DFT results

Q: What does r²SCAN+rVV10 give for GaPSe4 (P21/c)?
A: The calculated layer band gap is 1.86 eV.